First-principles data

formula & space group & method & result \\
\hline
PbCoPuO6 & P-31c & r²SCAN+U & energy above hull 178 meV/atom; density 8.03 g/cm³ \\
CuMgSrZn$_2$ & Imm2 & r2SCAN & states at the Fermi level per eV per atom of its element (Sr 4d) 0.98; states at the Fermi level per eV per atom of its element (Cu 3d) 0.073; states at the Fermi level per eV per atom of its element (Zn 3d) 0.006 \\
Fe$_4$MnSi$_2$V & R$\bar{3}$m & r2SCAN & site moments (V) -0.03 μB; site moments (Mn) 3.01 μB \\
In$_8$IrO$_8$ & Fm$\bar{3}$m & r2SCAN & states at the Fermi level per eV per atom of its element (In 5s) 0.25; states at the Fermi level per eV per atom of its element (In 5p) 0.37; states at the Fermi level per eV per atom of its element (Ir 5d) 0.059; states at the Fermi level per eV per atom of its element (O 2p) 0.31 \\